r2SCAN gives TiNbMo2 [Fm-3m] a current spin polarisation (positive for majority spin) of 0.0 %, a lowest intraband plasma frequency over all polarization directions of 7.70 eV, a largest plasma energy ħω_p along any direction of 7.70 eV, a ρλ product of 5.2 10⁻¹⁶ Ω m², a resistivity × electron MFP, best axis of 5.2 10⁻¹⁶ Ω m² and a resistivity × electron MFP, worst axis of 5.2 10⁻¹⁶ Ω m².

r2SCAN predicts that Hf4H3 [R-3m] has a current spin polarisation (positive for majority spin) of 0.0 %, a lowest intraband plasma frequency over all polarization directions of 0.69 eV, a largest plasma energy ħω_p along any direction of 4.10 eV, a ρλ product of 19.3 10⁻¹⁶ Ω m², a resistivity × electron MFP, best axis of 13.1 10⁻¹⁶ Ω m² and a resistivity × electron MFP, worst axis of 385.4 10⁻¹⁶ Ω m².

r2SCAN gives Zr3Rh5 [Cmcm] a current spin polarisation (positive for majority spin) of 0.0 %, a lowest intraband plasma frequency over all polarization directions of 2.53 eV, a largest plasma energy ħω_p along any direction of 2.92 eV, a ρλ product of 25.9 10⁻¹⁶ Ω m², a resistivity × electron MFP, best axis of 22.0 10⁻¹⁶ Ω m² and a resistivity × electron MFP, worst axis of 29.9 10⁻¹⁶ Ω m².

r²SCAN+rVV10 gives BaTh2Se6 [Immm] a current spin polarisation (positive for majority spin) of 0.0 %.

PBEsol predicts that Pd7Be [R3] has a current spin polarisation (positive for majority spin) of 0.0 %.

r²SCAN+rVV10 gives CoHf2Te2 [P63/mmc] a current spin polarisation (positive for majority spin) of -1 %, an RMS Fermi velocity v_F,rms of 3.07 10⁵ m/s, a lowest intraband plasma frequency over all polarization directions of 1.86 eV, a ρλ product of 29.3 10⁻¹⁶ Ω m², a resistivity × electron MFP, best axis of 24.2 10⁻¹⁶ Ω m² and a resistivity × electron MFP, worst axis of 51.0 10⁻¹⁶ Ω m².

r²SCAN+rVV10 predicts that Sr2PtGaGe2 [Imm2] has a current spin polarisation (positive for majority spin) of 0.0 %, an RMS Fermi velocity v_F,rms of 5.92 10⁵ m/s, a lowest intraband plasma frequency over all polarization directions of 2.92 eV, a ρλ product of 20.3 10⁻¹⁶ Ω m², a resistivity × electron MFP, best axis of 15.3 10⁻¹⁶ Ω m² and a resistivity × electron MFP, worst axis of 36.4 10⁻¹⁶ Ω m².

r2SCAN gives TaNiB2 [Pnma] a current spin polarisation (positive for majority spin) of 0.0 %, a lowest intraband plasma frequency over all polarization directions of 1.91 eV, a largest plasma energy ħω_p along any direction of 3.90 eV, a ρλ product of 22.8 10⁻¹⁶ Ω m², a resistivity × electron MFP, best axis of 14.9 10⁻¹⁶ Ω m² and a resistivity × electron MFP, worst axis of 53.3 10⁻¹⁶ Ω m².

r²SCAN+rVV10 gives Y2Zn3Si [P6/mmm] a current spin polarisation (positive for majority spin) of 0.0 %, an RMS Fermi velocity v_F,rms of 5.20 10⁵ m/s, a lowest intraband plasma frequency over all polarization directions of 3.68 eV, a ρλ product of 14.9 10⁻¹⁶ Ω m², a resistivity × electron MFP, best axis of 9.3 10⁻¹⁶ Ω m² and a resistivity × electron MFP, worst axis of 21.4 10⁻¹⁶ Ω m².

r²SCAN+rVV10 predicts that CuS [R-3m] has a current spin polarisation (positive for majority spin) of 0.0 %, an RMS Fermi velocity v_F,rms of 5.36 10⁵ m/s, a lowest intraband plasma frequency over all polarization directions of 1.68 eV, a ρλ product of 17.0 10⁻¹⁶ Ω m², a resistivity × electron MFP, best axis of 12.1 10⁻¹⁶ Ω m² and a resistivity × electron MFP, worst axis of 91.9 10⁻¹⁶ Ω m².

r2SCAN predicts that Li3Cu4CoO8 [C2/m] has a current spin polarisation (positive for majority spin) of -15 %, a lowest intraband plasma frequency over all polarization directions of 1.02 eV, a largest plasma energy ħω_p along any direction of 2.98 eV, a ρλ product of 28.9 10⁻¹⁶ Ω m², a resistivity × electron MFP, best axis of 15.9 10⁻¹⁶ Ω m² and a resistivity × electron MFP, worst axis of 96.4 10⁻¹⁶ Ω m².

r2SCAN gives VFeP [Pnma] a current spin polarisation (positive for majority spin) of 0.0 %, a lowest intraband plasma frequency over all polarization directions of 0.66 eV, a largest plasma energy ħω_p along any direction of 0.78 eV, a ρλ product of 109.1 10⁻¹⁶ Ω m², a resistivity × electron MFP, best axis of 94.8 10⁻¹⁶ Ω m² and a resistivity × electron MFP, worst axis of 124.8 10⁻¹⁶ Ω m².

r²SCAN+rVV10 predicts that PrPd6In6 [P6/mmm] has a current spin polarisation (positive for majority spin) of 0.0 %, an RMS Fermi velocity v_F,rms of 4.66 10⁵ m/s, a lowest intraband plasma frequency over all polarization directions of 3.04 eV, a ρλ product of 21.5 10⁻¹⁶ Ω m², a resistivity × electron MFP, best axis of 17.3 10⁻¹⁶ Ω m² and a resistivity × electron MFP, worst axis of 24.5 10⁻¹⁶ Ω m².

r2SCAN predicts that Rh7Bi4S4 [C2/m] has a current spin polarisation (positive for majority spin) of 0.0 %, a lowest intraband plasma frequency over all polarization directions of 1.89 eV, a largest plasma energy ħω_p along any direction of 2.41 eV, a ρλ product of 29.0 10⁻¹⁶ Ω m², a resistivity × electron MFP, best axis of 24.2 10⁻¹⁶ Ω m² and a resistivity × electron MFP, worst axis of 34.6 10⁻¹⁶ Ω m².

r²SCAN+rVV10 predicts that Cs3Zr4Se8 [R3m] has a current spin polarisation (positive for majority spin) of 0.0 %, an RMS Fermi velocity v_F,rms of 4.84 10⁵ m/s, a lowest intraband plasma frequency over all polarization directions of 0.18 eV, a ρλ product of 28.6 10⁻¹⁶ Ω m², a resistivity × electron MFP, best axis of 19.1 10⁻¹⁶ Ω m² and a largest plasma energy ħω_p along any direction of 3.58 eV.

r²SCAN+rVV10 gives ZrAl3C3 [P63/mmc] a current spin polarisation (positive for majority spin) of 0.0 %, an RMS Fermi velocity v_F,rms of 7.70 10⁵ m/s, a lowest intraband plasma frequency over all polarization directions of 1.00 eV, a ρλ product of 21.0 10⁻¹⁶ Ω m², a resistivity × electron MFP, best axis of 14.2 10⁻¹⁶ Ω m² and a resistivity × electron MFP, worst axis of 372.0 10⁻¹⁶ Ω m².

r2SCAN gives Ti2PTe2 [R-3m] a current spin polarisation (positive for majority spin) of 0.0 %, a lowest intraband plasma frequency over all polarization directions of 1.99 eV, a largest plasma energy ħω_p along any direction of 3.80 eV, a ρλ product of 21.8 10⁻¹⁶ Ω m², a resistivity × electron MFP, best axis of 16.6 10⁻¹⁶ Ω m² and a resistivity × electron MFP, worst axis of 58.1 10⁻¹⁶ Ω m².

a sum over the Fermi surface (r²SCAN on LDA's structure, without spin-orbit coupling) gives Cs2K4Au3S2 [Immm] a current spin polarisation (positive for majority spin) of 0.0 %.

r2SCAN predicts that CaRhIn [Pnma] has a current spin polarisation (positive for majority spin) of 0.0 % and a largest plasma frequency divided by the smallest of 1.18.

r²SCAN+rVV10 gives Cs3Tl5 [C2/c] a current spin polarisation (positive for majority spin) of 0.0 %, an RMS Fermi velocity v_F,rms of 2.92 10⁵ m/s, a lowest intraband plasma frequency over all polarization directions of 0.62 eV, a ρλ product of 107.9 10⁻¹⁶ Ω m², a resistivity × electron MFP, best axis of 48.9 10⁻¹⁶ Ω m² and a resistivity × electron MFP, worst axis of 273.7 10⁻¹⁶ Ω m².

r²SCAN+rVV10 gives NbWO2Br4 [Cm] a current spin polarisation (positive for majority spin) of 0.0 %, an RMS Fermi velocity v_F,rms of 5.23 10⁵ m/s, a lowest intraband plasma frequency over all polarization directions of 0.10 eV, a ρλ product of 44.2 10⁻¹⁶ Ω m², a resistivity × electron MFP, best axis of 15.3 10⁻¹⁶ Ω m² and a ħω_p (max) of 4.21 eV.

r2SCAN gives Li4Mg2AlSi [P-4m2] a current spin polarisation (positive for majority spin) of 0.0 %.

r2SCAN predicts that YThPt2Ge4 [Immm] has a current spin polarisation (positive for majority spin) of 0.0 %, a lowest intraband plasma frequency over all polarization directions of 2.11 eV, a largest plasma energy ħω_p along any direction of 3.67 eV, a ρλ product of 31.8 10⁻¹⁶ Ω m², a resistivity × electron MFP, best axis of 22.5 10⁻¹⁶ Ω m² and a resistivity × electron MFP, worst axis of 55.2 10⁻¹⁶ Ω m².

r²SCAN+rVV10 gives Hf2CSb2 [P-3m1] a current spin polarisation (positive for majority spin) of 0.0 %, an RMS Fermi velocity v_F,rms of 9.43 10⁵ m/s, a lowest intraband plasma frequency over all polarization directions of 1.06 eV, a ρλ product of 16.5 10⁻¹⁶ Ω m², a resistivity × electron MFP, best axis of 11.3 10⁻¹⁶ Ω m² and a resistivity × electron MFP, worst axis of 242.5 10⁻¹⁶ Ω m².